Calculated properties

formula  space group  case  method  remark  result
Ag0.25Cu1.75CdSiS4  Pmn21  random alloy  r2SCAN  -  volume 19 A^3/atom
Pd7Se4  P21212  -  r2SCAN  -  volume 18 A^3/atom
2H-molybdenum ditelluride  P6₃/mmc  Pm at the Mo position  HSE06  further charges may be stable  zero-phonon energy for electron capture at a centre of charge 0 0.80 eV; relaxation energy for electron capture in charge state 0 0.07 eV; emission peak energy for radiative electron capture in charge state 0 0.73 eV; emission FWHM at 300 K for electron capture in charge state 0 0.14 eV
gadolinium orthogallate (GdGaO₃)  Pnma  (110) surface plane, outermost layer O, subsurface half a plane of O and Gd  r2SCAN  -  calculated E_gap at the surface 3.68 eV
RhSbO4  I41md  (110) surface, ending in 2 O over RhSb, from the bulk band edges  r2SCAN  -  ionisation energy 6.4 eV
anticotunnite lithium oxide  -  -  r²SCAN with HSE06 band edges  only lower bounds  p-type pinning level above the valence band edge 0.23 eV; n-type doping limit below the CBM 3.10 eV
BiTi₃ (100)  Pm3̄n  outermost layer half a plane of Ti, subsurface Ti₂Bi  r2SCAN  -  azimuthally averaged tensile surface stress 0.7 N/m
rutile SnO2  P42/mnm  F on O's site next to interstitial H  r2SCAN  -  binding energy of the complex for F_O• + Hᵢ• → (F_O–Hᵢ)•• (energy cost of separating the pair) -0.33 eV
m-hafnium oxide  -  S at the O position adjacent to Al at the Hf position  r2SCAN  a level of Al_Hf–S_O may be missing  binding energy of the complex for Al_Hf′ + S_O•••• → (Al_Hf–S_O)••• (energy cost of separating the pair) 3.91 eV; binding energy of the complex for Al_Hf′ + S_O× → (Al_Hf–S_O)′ (energy cost of separating the pair) 1.36 eV
Mg6SeS5  C2/m  (111) surface, ending in Mg2S2 over Mg2SeS  r2SCAN  -  azimuthally averaged tensile surface stress 0.7 N/m
2H-tungsten disulfide  P6₃/mmc  P at the S position, in the growth regime where the defect forms most readily  r²SCAN+rVV10 with HSE06 band edges  -  defect formation energy at the valence band maximum (q = 0) 1.26 eV; defect formation energy at the valence band maximum (q = -1) 1.36 eV
α-alumina  -  La at the Al position adjacent to F at the O position  HSE06  the host may rearrange around F_O–La_Al(+3)  (3+/2+) thermodynamic transition level above the valence band edge 0.04 eV; (3+/2+) thermodynamic transition level below the conduction band edge 8.07 eV
brannerite-type CdV2O6  C2/m  Ni on V's site, in the growth that favours it most  r²SCAN with HSE06 band edges  -  defect formation energy at the valence band maximum (q = +3) 2.44 eV; defect formation energy at the valence band maximum (q = +2) 1.54 eV; defect formation energy at the valence band maximum (q = +1) 1.96 eV; defect formation energy at the valence band maximum (q = 0) 3.48 eV; defect formation energy at the valence band maximum (q = -1) 5.32 eV; defect formation energy at the valence band maximum (q = -2) 7.66 eV
wurtzite AlN  P63mc  O on N's site next to Si on Al's site  r2SCAN  at or just beyond a band edge in HSE06  (-/2-) thermodynamic transition level above the valence band edge 5.17 eV
magnetoplumbite-type calcium hexaaluminate (101̄0)  -  outermost layer Ca (out of CaAl₆O₂), subsurface O, half a plane of O, Al₆O₂ (out of CaAl₆O₂) and 2 O  r2SCAN  -  position of filled surface states above the valence band edge 0.72 eV; depth of empty surface states below the conduction band minimum 1.01 eV; azimuthally averaged tensile surface stress 2.7 N/m
strontium orthogermanate (Sr₂GeO₄)  Pna2₁  Sr self-interstitial, in the growth regime where the defect forms most readily  r²SCAN with HSE06 band edges  further charges may be stable  defect formation energy at the valence band maximum (q = +2) -3.31 eV
NbGaSr₂O₆ (100)  I4/m  outermost layer half a plane of O, subsurface half a plane of O and Sr₂GaNbO₂, from the bulk band edges  r2SCAN  -  ionisation energy 6.9 eV
Ti₂Rb₃Cl₉ (021)  Cmc2₁  outermost layer Cl, subsurface Rb  r²SCAN+U+rVV10  -  average surface energy 0.24 J m-2; position of filled surface states above the valence band edge 0.36 eV; depth of empty surface states below the conduction band minimum 0.29 eV; mean direction-averaged surface stress (tensile positive) -0.1 N/m
MgZr4C3  R-3m  (01-12) surface, ending in Zr over C, Zr and MgC  r2SCAN  -  Δz of surface Zr (positive away from the slab center) -0.26 Å
SnNi₃ (0001)  P6₃/mmc  outermost layer SnNi3, subsurface SnNi3  r2SCAN  -  azimuthally averaged tensile surface stress 3.5 N/m
BaₓPb₁₋ₓTiO₃ (x = 0.238)  P4mm  randomly mixed alloy  r2SCAN  -  volume 13 A^3/atom
B4 zinc oxide  -  Ga at the Zn position adjacent to Al at the Zn position  r2SCAN  -  minimum energy found with respect to the nearest pair for charge +2 and defect–defect distance 4.56 Å -0.24 eV
Ir₂CaBa₃O₉ (101̄0)  P3̄m1  outermost layer half a plane of O, subsurface BaIr  r2SCAN  -  work function Φ 3.9 eV
Bi₂Sr₂O₂S₃  C2/m  N at the S position, site multiplicity 4, Wyckoff letter i, coordinates 0.37, 0, 0.29  r²SCAN with HSE06 band edges  -  (0/-) thermodynamic transition level above the valence band edge 0.32 eV; (0/-) thermodynamic transition level below the conduction band edge 1.76 eV